Simulation summary

InGaAl2N4 [P-42m], neutral In vacancy, 32-atom cell
functional: DFT-PBE
remark: doubtful
theoretical gap between filled and empty levels: 0.522 eV